First-principles data

According to r²SCAN, an H atom (neighbours Ga at 1.63 Å (which has 4 O), In at 2.24 Å (5 O); nearest O at 2.49 and 2.52 Å) at an O vacancy holding one H (charge -1; as H on metal; the missing O was bonded to 2 Ga and 1 Zn; nearest metals In at 2.0 Å, In at 2.1 Å, In at 2.4 Å, Ga at 2.8 Å and Ga at 3.5 Å) in amorphous form of InGaZnO4 (remark: such values missed their lab check, which had only other elements; a learned potential made the glass; it may ionize in a larger cell; metals trap two of the electrons, and in HSE06 such forms are almost never as stable as charge +1) has a quadrupole coupling C_Q of ²H of 0.048 MHz and a field-gradient asymmetry η of 0.27.